First-principles data

[r2SCAN+rVV10] hexagonal lanthanum(0001)/monoclinic molybdenum dioxide (10-1): work of separation = 3.36 J/m², shortest distance across = 2.27 Å, contact potential = -1.41 eV